Calculated properties

r2SCAN + Landauer transport predicts that the hcp Ru (20-21)[1-210] symmetrical tilt grain boundary containing Ti (dopant on Ru site, 1.39 dopant atoms/nm²) (remark: this method missed its lab check on pure metals' clean boundaries; may not be converged) has a specific resistance added to the clean boundary's of 0.091 fΩ m², a specific resistance of 0.558 fΩ m², a mean electron reflection probability of 45.6 % and a Landauer conductance per area of 0.8172 ×10¹⁵ S/m².

r2SCAN + Landauer transport predicts that the bcc Mo Σ3 (112)[1-10] coherent twin boundary with Ag at the boundary (dopant on Mo site, 1.37 dopant atoms/nm²) (remark: this method missed its lab check on pure metals' clean boundaries; may not be converged) has a specific resistance added to the clean boundary's of 0.078 fΩ m², a specific resistance of 0.738 fΩ m², a mean electron reflection probability of 47.0 % and a Landauer conductance per area of 0.6363 ×10¹⁵ S/m².

PBEsol + Landauer transport predicts that the H-doped Σ13 (320)[001] symmetric tilt GB in fcc Cu (interstitial site, solute coverage 4.34 atoms/nm²) (remark: the same calculation in r2SCAN missed its lab check on pure metals' clean boundaries; may not be converged) has a specific resistance added to the clean boundary's of 0.068 fΩ m², a specific resistance of 0.184 fΩ m², a mean electron reflection probability of 17.7 % and a Landauer conductance per area of 0.9614 ×10¹⁵ S/m².

LAK + Landauer transport predicts that substitutional Si on the Al site at the Σ7(321)[-111] symmetric tilt grain boundary in CsCl-type NiAl (3.26 at/nm² of solute) (remark: the same calculation in r2SCAN missed its lab check on pure metals' clean boundaries; may not be converged) has a specific resistance added to the clean boundary's of 0.072 fΩ m², a specific resistance of 0.862 fΩ m², a mean electron reflection probability of 47.4 % and a Landauer conductance per area of 0.5493 ×10¹⁵ S/m².